Task: estimate the PBEsol result for a (11-20) thin film of YTlGeBr6 (film thickness ~14 Å, plane indexed on the ordered lattice).
Answer: electron affinity (EA) 3.22 eV

Q: What does r2SCAN give for the (010) surface plane of Ti6RuCu5 (#35) (19.6 Å thick film)?
A: The DOS within ~0.2 eV of EF is 0.749 states/eV per atom.

Q: What does HSE06 give for K2Au2ZrTe4 (C222)?
A: The ΔHf is -0.87 eV/atom.

Q: What does PBEsol give for Ca2Pt2In3Ga (Cm)?
A: The DOS within ~0.4 eV of EF is 0.412 states/eV per atom.

Q: What does HSE06 give for the (10-10) surface plane of RbNiBr3 (#194) (6.3 Å thick film) (remark: not the ground state)?
A: The electron affinity (EA) is 2.77 eV.

Task: estimate the r²SCAN+rVV10 result for neutral silicon on the nitrogen site (next to 2 Si) in SnGeSi4N8 (#82) (28-atom simulation cell, with respect to the elemental phases).
Answer: E_form 7.25 eV

Q: What does HSE06 give for Sn11Si (#5) (remark: doubtful: two programs disagree under PBEsol)?
A: The ΔH_mix from the P43212 end members Si and Sn is 35.41 meV per atom.

Q: What does PBEsol give for the (010) surface plane of TiPtGe2 (#26) (19.3 Å thick film)?
A: The surface energy is 1.54 J/m2.

Task: estimate the HSE12s result for the (100) surface plane of CaY3Zr2N6 (#12) (21.3 Å thick film).
Answer: computed Eg 0.00 eV

Task: estimate the HSE06 result for the (100) surface plane of Gd2BiO2 (#139) (5.8 Å thick film).
Answer: DOS within ~0.2 eV of EF 0.159 states/eV per atom and largest single-site spin moment (m_max) 6.937 μB

Task: estimate the r²SCAN+rVV10 result for the (11-20) surface plane of SrPtZn (#187) (6.5 Å thick film).
Answer: surface energy 1.11 J/m2

Task: estimate the r2SCAN result for Ge substituting for O (site 3 of 3) in SrTa4O11 (P6322) (1 in 22).
Answer: substitution energy 8.22 eV

Q: What does HSE06 give for neutral lanthanum on the niobium site in La2NbO5 (#87) (supercell size: 32 atoms)?
A: The computed largest Eg near the Fermi energy is 2.649 eV and the computed energy gap between occupied and unoccupied states is 2.649 eV.

Q: What does HSE06 give for Pd substituting for Pb in galena (PbS) (Fm-3m) (1 in 16)?
A: The computed largest Eg near the Fermi energy is 0.368 eV and the computed energy gap between occupied and unoccupied states is 0.000 eV.
Experimentally, undoped PbS (cubic, Fm-3m) has a band gap of 0.41 eV (298 K).

Q: What does MACE-MPA-0 (machine-learned potential) give for neutral platinum on the tantalum site in TaPtAl (#216) (24-atom simulation cell, with respect to the elemental phases)?
A: The E_form is 0.23 eV.

Q: What does PBEsol give for In2CoNiSb2 (#160)?
A: The stiffness matrix element C33 is 152.8 GPa, the stiffness matrix element C44 is 47.96 GPa, the polycrystalline Poisson's ratio ν (Hill average) is 0.314, the longitudinal wave velocity of the polycrystalline aggregate is 4.338 km/s, the S-wave velocity of the polycrystalline material is 2.260 km/s and the Debye temperature (elastic) is 280.6 K.